Calculated properties

rev-vdW-DF2 predicts that an isolated sheet of tolbachite (CuCl2) (thickness of 3 layers) has a WF of 6.72 eV.

DFT (PBEsol) gives the (1 0 0) tetragonal RuRb2Cl5Br surface in I4mm, tetragonal (3.5 Å slab) a magnetic moment per atom of 0.22 Bohr magnetons per atom.

DFT-LDA gives the (110) surface of RbUAuSe3 in Cmcm (4.0 Å film) a magnetic moment per atom of 0.33 Bohr magnetons per atom.

r2SCAN meta-GGA predicts that monoclinic CuPd2Sr2Ge3 in Pm, monoclinic has a unit cell dimension c of 8.846 angstrom, a density of 6.635 g/cm3, an average nearest-neighbor distance of 2.666 angstrom and an average distance d_avg from Sr to the 14 nearest atoms of 3.340 angstrom.

DFT (PBEsol) gives the (0 1 0) monoclinic Pb4MgSe5 surface in C2/m, monoclinic (8.4 Å slab) an electron affinity of 3.74 eV.

DFT-LDA gives the (110) surface of Fe4PdNi5 in Pmmm (8.2 Å film) a magnetic moment per atom of 1.46 Bohr magnetons per atom.

HSE06 hybrid DFT gives the point defect C_{N} (site 2 of 3) in tetragonal Ti8N4O in P-4m2, tetragonal (1 out of 8) a ΔE_sub of 1.59 eV.

DFT (PBEsol) predicts that an isolated sheet of CuB2C8N8 has an electron affinity of 7.79 eV.